Within DFT (PBEsol), trigonal Na₃InCl₆(0001) (d_slab = 12.4 Å) is found to have a calculated smallest direct gap of 3.909 eV.

In₅N₂PAs₂(112̄0) (space group R3m) (d_slab = 3.9 Å) was studied in DFT (PBEsol), where its surface energy equals 0.38 J/m².

Ir substituting for In in corundum-type In2O3 (space group R-3c) (1 in 12) was studied in TASK (remark: doubtful), where its calculated widest gap near the Fermi level equals 1.814 eV. In experiments on undoped In2O3 (corundum (α), R-3c), the optical gap is 3.7 eV.

Within r2SCAN meta-GGA, the point defect Au_Mg⁰ in MgAu₂Bi (space group P4/mmm) (periodic cell with 32 atoms) is found to have a density of states within about 0.4 eV of the Fermi level of 0.334 states/eV per atom.